Calculated properties

r²SCAN+rVV10 gives a perovskite cell of 8 CaTiO3 units with 4 of its titanium atoms replaced by zirconium (quasi-random site occupation (one cell), zero-stress geometry) (remark: not checked against measurements) an E − 0.5 E(perovskite CaTiO3) − 0.5 E(perovskite CaZrO3) of 91.4 meV per formula unit.